Simulation summary

Within PBEsol, Ga2Al2NSb3 in P3m1 is found to have an E_f of 0.06 eV per atom. Ti5Mo4Cu in P4/mmm was studied in PET-OMat-S (machine-learned potential), where its E_f equals -0.07 eV per atom. Within PBEsol, ScPt2Sn in Cmcm is found to have an E_f of -0.95 eV per atom. Within SevenNet-0+D3(BJ) (machine-learned potential), C8H10BrNO in P-1 is found to have an E_f of -0.33 eV per atom. Within PBEsol, MnNiGe in P6_3/mmc is found to have an E_f of -0.26 eV per atom. Within LDA, Sc4CoPd2Zn in R-3m (remark: doubtful: it includes the strain energy of another functional's geometry) is found to have an E_f of -0.63 eV per atom. Within PET-OMat-S (machine-learned potential), NdAgIn3 in I4mm is found to have an E_f of -0.31 eV per atom. Within MACE-MPA-0 (machine-learned potential), Mg2AgAuS4 in Cmmm is found to have an E_f of -0.63 eV per atom. Ta3Co4Ge2Si2 in Immm was studied in HSE06, where its E_f equals -0.33 eV per atom. Within rSCAN, ZrW4Se10 in P-3m1 (remark: doubtful: it includes the strain energy of another functional's geometry) is found to have an E_f of -0.52 eV per atom. ordered HgS0.75Te0.25 in Pm was studied in r2SCAN, where its E_f equals -0.19 eV per atom. DyCu2Sn2 in I4/mmm was studied in PET-OMat-S (machine-learned potential), where its E_f equals -0.32 eV per atom. SrMoSe4 in I41/amd was studied in r2SCAN, where its E_f equals -0.96 eV per atom. Within rVV10, C6H21GaN3P in Cc is found to have an E_f of -0.14 eV per atom. Within r2SCAN, Sc2TaCo in Imm2 is found to have an E_f of 0.00 eV per atom. MgAu2F12 in P-4m2 was studied in SG4 (remark: doubtful: it includes the strain energy of another functional's geometry), where its E_f equals -1.26 eV per atom.